First-principles data

PBE predicts that a (100)-oriented surface of CoCuAl2 (space group Pmn21, no. 31) (t_film = 6.2 Å) has a WF of 4.66 eV.
r²SCAN predicts that PtTe (space group R-3m, no. 166) (remark: doubtful: it includes the strain energy of another functional's geometry) has an E_f of -0.39 eV/atom.